With PBEsol, we obtain for orthorhombic Ga₂Pd₅Ba [Immm, #71] a bulk modulus of 109 GPa.
Calculations on VMoIr6 [P-6m2] with MACE-MPA-0 (machine-learned potential) yield a bulk modulus of 369 GPa.
Calculations on Sr3Bi2O [Cmcm] with SevenNet-0 (machine-learned potential) yield a bulk modulus of 28 GPa.
With PET-OMAD-S (machine-learned potential), we obtain for Sr2RuGa3 [P63/mmc] a bulk modulus of 52 GPa.
With PET-MAD-S 1.6 (machine-learned potential), we obtain for Hf3P [Cmcm] a bulk modulus of 121 GPa.
Calculations on ZrTiPdIn [P4mm] with PET-MAD-S 1.6 (machine-learned potential) yield a bulk modulus of 100 GPa.
With PBEsol, we obtain for trigonal InNb₆S₈ [P3, #143] a bulk modulus of 110 GPa.
Calculations on orthorhombic Al₈RhIr₂ [Immm, #71] with PET-OMat-S (machine-learned potential) yield a bulk modulus of 148 GPa.